| formula | symmetry | case | functional | remark | Voronoi atomic spin population ρ [electrons] |
|---|---|---|---|---|---|
| monoclinic HfO2 | - | substitutional nitrogen impurity at the oxygen site neighboring a substitutional lanthanum impurity at the hafnium site (N_{O}–La_{Hf}), charge -1, spin 1/2, on the O site with 4 Hf at a mean 2.20 Å, about C1 symmetry, nucleus: Hf with 6 O at 2.04 to 2.29 Å and 1 N at 2.22 Å, 2.22 Å from the atom with the most spin | PBEsol on HSE06 geometries | this charge is never the stable one | -0.002 |
| 3C-SiC | No. 216 | silicon vacancy defect neighboring a substitutional boron impurity at the silicon site (Vac_{Si}–B_{Si}), 3C polytype, charge -1, spin 1, about Cs symmetry, nucleus: Si with 4 C at 1.85 to 1.90 Å, 3.72 Å from the atom with the most spin, mean of 4 alike | PBEsol on HSE06 geometries | the ground state is unsure; may be spin-contaminated | 0.011 |